LDA gives Mg3BeTe4 (space group P-43m) a highest Γ-point phonon frequency of the simulation cell of 419.1 cm⁻¹ and a BeTe–MgTe mixing energy (F-43m endmembers as reference) of 37.43 meV atom⁻¹.

HSE predicts that Hf3Ti3In2 (space group No. 21) has a highest Γ-point phonon frequency of the simulation cell of 249.5 cm⁻¹ and a Ti3In–Hf3In mixing energy (I4/mmm endmembers as reference) of 28.88 meV atom⁻¹.

r2SCAN+D4 gives BaSrAlGa3O8 (space group No. 143) a highest Γ-point phonon frequency of the simulation cell of 891.2 cm⁻¹.

rVV10 gives BeS (space group No. 129) a highest Γ-point phonon frequency of the simulation cell of 667.2 cm⁻¹.

GGA-PBEsol gives CsRbCdZn2O4 (space group No. 8) a highest Γ-point phonon frequency of the simulation cell of 465.3 cm⁻¹.

LDA gives In3Ga3S3Te2Se (space group No. 157) a highest Γ-point phonon frequency of the simulation cell of 284.3 cm⁻¹ and an InGaSSe–InGaSTe mixing energy (P3m1 endmembers as reference) of -0.586 meV atom⁻¹.

PET-OMAD-S (machine-learned potential) predicts that K2Li2ZrSe4 (space group No. 21) has a highest Γ-point phonon frequency of the simulation cell of 434.3 cm⁻¹.

PET-OMAD-S (machine-learned potential) predicts that AgAu (space group No. 51) has a highest Γ-point phonon frequency of the simulation cell of 164.4 cm⁻¹ and a mixing energy relative to Au and Ag in the P63/mmc structure of -53.23 meV atom⁻¹.

r2SCAN+D4 predicts that ZnAlGaO4 (space group Imma) has a highest Γ-point phonon frequency of the simulation cell of 749.2 cm⁻¹ and a ZnGa2O4–ZnAl2O4 mixing energy (Fd-3m endmembers as reference) of 7.521 meV atom⁻¹.

MACE-MPA-0 (machine-learned potential) gives ZnGa2SiAs2P2 (space group No. 42) a highest Γ-point phonon frequency of the simulation cell of 420.5 cm⁻¹ and a ZnGa2SiAs4–ZnGa2SiP4 mixing energy (I-42m endmembers as reference) of 6.402 meV atom⁻¹.

r²SCAN gives Mg6SeO5 (space group No. 157) a highest Γ-point phonon frequency of the simulation cell of 605.4 cm⁻¹ and a MgSe–MgO mixing energy (P63mc endmembers as reference) of 73.37 meV atom⁻¹.

r²SCAN predicts that Mg2HgO3 (space group No. 12) has a highest Γ-point phonon frequency of the simulation cell of 707.0 cm⁻¹.